Computed values

Pca2_1 Hf₀.₅Zr₀.₅O₂ (111) slab in vacuum (2 cation layers), 4 H₂O adsorbed for every 45 Å² of each face, alternately stacked Hf and Zr planes, polar direction parallel to c / PBEsol on r²SCAN+rVV10 geometries (remark: not checked against measurements; some molecules are loosely bound and turn easily; sensitive to the arrangement of H) / E_vac at the face with positive polarisation charge referenced to E_vac at the face with negative polarisation charge -0.22 eV
Pca2_1 HfO₂ (011) slab in vacuum (4 cation layers), polar axis ∥ c, H₂O adsorbed on both sides (3 per side per 37 Å² cell), the positive side losing 1 H⁺ per cell to the negative side / HSE06 on r²SCAN+rVV10 geometries (remark: not checked against measurements; some molecules are loosely bound and turn easily; sensitive to the arrangement of H) / E_vac at the face with positive polarisation charge referenced to E_vac at the face with negative polarisation charge -0.09 eV / ionization potential change ΔI compared with the bare slab (bulk valence band top to vacuum level, both faces averaged) 0.09 eV
Pca2_1 ZrO₂ (001) slab in vacuum (6 cation layers), polar c axis, +1.5% in-plane biaxial strain, 1 OH⁻ on the P+ face and 1 H⁺ on the P− face per 27 Å² / r²SCAN on r²SCAN+rVV10 geometries (remark: not checked against measurements; sensitive to the arrangement of H) / E_vac at the face with positive polarisation charge referenced to E_vac at the face with negative polarisation charge 0.21 eV